First-principles data

Task: estimate the DFT (r2SCAN) result for orthorhombic ordered Rb₀.₅K₀.₅AlO₂ (Pbca, #61).
Answer: net magnetic moment 0.0 μB/atom

Task: estimate the DFT (r2SCAN) result for rhombohedral TbYSe₂ (R3̄m, #166).
Answer: logarithmic mean energy of the phonons that couple in r2SCAN 9.1 meV, London penetration depth without defects 42 nm, coherence length without defects in r2SCAN 112 nm, spread of the superconducting gap over the Fermi surface in r2SCAN 68 % and product of λ and the phonons' mean square energy in r2SCAN 118 meV²